We ran LDA on a (010)-oriented TiMo surface (Cmmm, orthorhombic) (13.8 Å thick film) and found that its surface energy γ is 2.53 J m⁻².
When a (110)-oriented Pb₂Sn₄Se₃Te₃ surface (P2/m, monoclinic) (11.3 Å thick film) is calculated with GGA-PBE (remark: doubtful: it includes the strain energy of another functional's geometry), the surface energy γ is 0.29 J m⁻².
When a (11-20)-oriented SnPb₂SeTe₂ surface (P-3m1, trigonal) (6.6 Å thick film) is calculated with r²SCAN, the surface energy γ is 0.50 J m⁻².
We ran GGA-PBE on a (110)-oriented Mo₆C₅ surface (C2/m, monoclinic) (13.3 Å thick film) and found that its surface energy γ is 1.87 J m⁻².
We ran r²SCAN on a (10-10)-oriented Ti₃CN₂ surface (P-3m1, trigonal) (10.5 Å thick film) (remark: doubtful: it includes the strain energy of another functional's geometry) and found that its surface energy γ is 3.19 J m⁻².
We ran GGA-PBE on a (100)-oriented aluminum antimonide surface (I-4m2, tetragonal) (8.2 Å thick film) and found that its surface energy γ is 0.52 J m⁻².
We ran LDA on the (11-20) surface of BaSi2 (P6/mmm) (12.3 Å film) (remark: doubtful: it includes the strain energy of another functional's geometry) and found that its surface energy γ is 0.57 J m⁻².
We ran MACE-MPA-0 (machine-learned potential) on a (110)-oriented TiNb surface (I4₁/amd, tetragonal) (6.8 Å thick film) and found that its surface energy γ is 1.76 J m⁻².
We ran GGA-PBE on the (11-20) surface of PbSi2 (P3m1) (4.2 Å film) and found that its surface energy γ is 0.57 J m⁻².
When Al2O3 (phase not stated) is measured, the mean surface energy is 0.905 J/m² (polycrystal). We ran r²SCAN on a (110)-oriented θ-aluminium oxide surface (C2/m, monoclinic) (11.4 Å thick film) (remark: doubtful: it includes the strain energy of another functional's geometry) and found that its surface energy γ is 2.19 J m⁻².
When a (100)-oriented AgNiIn surface (I4mm, tetragonal) (4.7 Å thick film) is calculated with RPBE, the surface energy γ is 0.89 J m⁻².
When the (110) surface of cubic Cs3AlF6 (Fm-3m) (9.8 Å film) is calculated with r²SCAN, the surface energy γ is 0.33 J m⁻².
When a (10-10)-oriented Fe₂Ni surface (P-3m1, trigonal) (16.8 Å thick film) is calculated with PET-OMat-S (machine-learned potential), the surface energy γ is 2.25 J m⁻².
We ran r²SCAN+D4 on a (11-20)-oriented In₂PAs surface (R3m, rhombohedral) (4.2 Å thick film) (remark: doubtful: it includes the strain energy of another functional's geometry) and found that its surface energy γ is 0.60 J m⁻².
We ran LDA on a (100)-oriented LiSbF₂Br₂ surface (Pmn2₁, orthorhombic) (7.8 Å thick film) (remark: doubtful: it includes the strain energy of another functional's geometry) and found that its surface energy γ is 0.20 J m⁻².
When the (111) surface of NiTi2 (Fm-3m) (16.7 Å film) is calculated with GGA-PBEsol, the surface energy γ is 1.57 J m⁻².